| formula | system | functional | remark | result |
|---|---|---|---|---|
| the third intermediate in the aqueous cleavage of the Si-N bond of SiF3-N(SiH3)2 (a cluster model of silicon nitride) by H2O2 (keeping its O-O bond) | 3 further explicit waters, etchant at 1 mol/L, associative path; at this point: adduct | B3LYP-D4/C-PCM | - | length of the Si–N bond to the leaving group 1.992 Å; length of the new Si-O bond 1.638 Å; new bond–leaving group bond angle 88 degrees |
| gas-phase reaction Si(OCH3)3(CH2CH2CH3) + cyclo[NHSiH2NHSiH2] → Si(OCH3)2(CH2CH2CH3)(NHSiH2NHSiH2OCH3) | second reactant: a molecular model of a silazane ring of two Si; surface modeled: silicon nitride | ωB97X-D3(BJ) | a structure keeps a stray imaginary mode | length of the reacting Si–N bond in the second reactant 1.73 Å; MBO of the reacting Si–N bond in reactant 2 1.05; Hirshfeld stockholder charge on the Si atom where the second reactant reacts 0.42 e |
| third transition state of the wet etch of SiCN by aqueous F⁻, for cleavage of the Si-N bond of the cluster SiF3-N(CH3)SiH3 | 3 further explicit waters, etchant at 1 mol/L, associative path; at this point: 2 H transfers | B3LYP-D4/C-PCM | - | length of the Si–N bond to the leaving group 1.904 Å; magnitude of the imaginary frequency ν‡ 1113 cm-1 |
| the second intermediate in the aqueous cleavage of the Si-N bond of SiF3-NHSiF3 (a cluster model of silicon nitride) by water | 3 further explicit waters, in pure water, associative path; at this point: adduct | B3LYP-D4/C-PCM | - | length of the Si–N bond to the leaving group 1.741 Å; length of the new Si-O bond 1.682 Å; new bond–leaving group bond angle 124 degrees |